Task: estimate the r²SCAN+rVV10 result for GeSbBr8 (R-3m, rhombohedral).
Answer: magnetization M 0.00 μB/atom

Task: estimate the r²SCAN+rVV10 result for HfInPo (P2_1/m, monoclinic).
Answer: theoretical density 10.40 g/cm^3, energy relative to competing phases 82 meV atom⁻¹, cohesive energy 4.30 eV/atom and density of states at the Fermi level 0.38 per eV per atom

Q: What does r²SCAN+rVV10 give for Co2Te3 (C2/m, monoclinic)?
A: The ΔHf is -0.13 eV/atom.

Task: estimate the r²SCAN+rVV10 result for BiMoS3 (Pma2).
Answer: atomic volume 21.5 Å³/atom

Task: estimate the r²SCAN+rVV10 result for ordered Cr2Se0.5S2.5 (Iba2, orthorhombic).
Answer: incompressibility 96 GPa

Q: What does r2SCAN give for W3N5 (Cmcm, orthorhombic)?
A: The ΔHf is -0.36 eV/atom.

Q: What does a learned potential, on a structure that the potential relaxed and DFT didn't give for CaAl3C2N (P6_3/mmc, hexagonal)?
A: The volume after relaxation with a machine-learning interatomic potential instead of DFT is 12.04 Å³/atom, the E_f (MLIP energy and geometry, not DFT-relaxed) is -0.640 eV/atom and the machine-learned force field energy above the hull of competing phases (MLFF-optimised geometry, not optimised by DFT) is 96 meV atom⁻¹.

Q: What does r2SCAN give for Zn2InO4 (P2/m, monoclinic)?
A: The ΔHf is -1.54 eV/atom.

Q: What does r²SCAN+DMFT at 600 K with a fixed double counting, paramagnetic give for CaY3Co4C4 (P-42m, tetragonal) (double counting: fixed, bands: r2scan, kelvin: 600)?
A: The Eg (DMFT, paramagnetic) is 0.0 eV, the largest long-lived local moment of the paramagnet along a single axis from dynamical mean-field theory is 0.58 Bohr magnetons and the largest equal-time local moment ⟨m_z²⟩^(1/2) from dynamical mean-field theory (DMFT) is 1.48 Bohr magnetons.

Task: estimate the r2SCAN result for InHfSbS5 (P2_1/m, monoclinic).
Answer: atomic volume 24.7 Å³/atom

Task: estimate the r²SCAN+rVV10 result for MgAlSb (P-3m1).
Answer: computed energy band gap 0.00 eV

Task: estimate the r²SCAN+rVV10 result for CoGa2VTe6 (P2_1/m, monoclinic).
Answer: largest atomic magnetic moment 2.35 Bohr magnetons, magnetic polarization J 0.00 T, magnitude of the spin polarisation P at the Fermi energy 0.00 % and lowest energy among non-FM spin configurations, referenced to FM -27 meV per magnetic atom

Q: What does HSE06 give for MnGa(AsO4)2 (C2, monoclinic)?
A: The magnetization M is 0.33 μB/atom.

Q: What does r2SCAN give for SrZnSn5 (Pbam, orthorhombic)?
A: The magnetization M is 0.00 μB/atom.

Q: What does r2SCAN give for Cu3AlO6 (Pmma, orthorhombic) (remark: the magnetic order is undecided)?
A: The magnetization M is 0.14 μB/atom.

Q: What does r²SCAN+U+rVV10 give for Cu2SiO4 (P4_2/nnm, tetragonal)?
A: The rigidity modulus is 28 GPa and the Young's modulus is 79 GPa.

Q: What does r²SCAN+rVV10 give for Mn2HgSn (C2/m, monoclinic)?
A: The rigidity modulus is 22 GPa and the Young's modulus is 59 GPa.

Q: What does HSE06 give for BiNbO4 (Cc)?
A: The computed energy band gap is 4.58 eV.
As measured, BiNbO4 (phase not stated) has a band gap of 2.6 eV.

Q: What does r²SCAN+rVV10 give for AgTiVO5 (P-1, triclinic)?
A: The atomic volume is 12.0 Å³/atom.

Task: estimate the r²SCAN+rVV10 result for ZrMo2O7 (Cmmm).
Answer: ΔHf -2.41 eV/atom

Task: estimate the r²SCAN+U result for Ni2ZrO5 (Pbam, orthorhombic).
Answer: magnetization M 0.00 μB/atom

Q: What does r2SCAN give for Sr2AlSbO5 (Pc, monoclinic)?
A: The atomic volume is 16.0 Å³/atom.

Q: What does r2SCAN give for a (01-14) slab of Fe2Pd3CuAl6 (P-3m1, trigonal)?
A: The surface energy σ is 1.52 J m⁻².

Task: estimate the r²SCAN+DMFT at 600 K with a fixed double counting result for CoNi2Cu2 (R-3m, rhombohedral) (double counting: fixed, bands: r2scan, kelvin: 600).
Answer: spectral weight on magnetic ions normalised to the total at the poorer edge of the DMFT energy gap, assigned 0 if there is no gap or a broad band sets it 0.00 %